DFT results

Task: estimate the r2SCAN+rVV10//rev-vdW-DF2 result for the dehydrogenation of NH₃* to NH₂* by adsorbed N,N'-dimethylacetamidinate to form the adsorbed amidine on Cu(111) (HMe-amd: N,N'-dimethylacetamidine, Me-amd: N,N'-dimethylacetamidinate) (remark: not checked against measurements).
Answer: reaction energy with each species adsorbed separately 0.55 eV

Q: What does r2SCAN give for B migration by the interstitial mechanism in α-quartz GeO2 (P3121) (path: the lowest for long-range travel, charge +1) (remark: not checked against measurements)?
A: The ΔP_min, lowest principal value of the transition-state elastic dipole tensor less the orientational average of the ground-state one (P > 0 for expansion) is -5.0 eV, the intermediate principal value of the saddle-point elastic dipole tensor relative to the orientation-averaged ground state (positive = expansive) is -0.8 eV and the maximum eigenvalue of the elastic dipole difference P_saddle − ⟨Pgs⟩, with ⟨ ⟩ the average over orientations (positive = expansive) is 5.8 eV.

Q: What does LAK on r2SCAN geometries give for an O atom (bonded to 3 Ga; 2.70 Å from the defect) at an O vacancy holding one H (charge +1; as H on metal; the missing O was bonded to 3 Ga; nearest metals Ga at 1.7 Å, Ga at 1.9 Å, Ga at 2.1 Å, Ga at 3.3 Å and Ga at 3.4 Å) in Ga₂O₃ in the amorphous phase (remark: such values missed their lab check; a learned potential made the glass)?
A: The ¹⁷O quadrupolar coupling constant C_Q is 6.24 MHz.

Q: What does rev-vdW-DF2 give for rutile vanadium(IV) oxide (remark: has imaginary modes; open d shells are described poorly without a U; only collinear orders in a small cell were searched)?
A: The net moment m per formula unit is 1 Bohr magnetons and the max. atomic moment is 1.00 Bohr magnetons.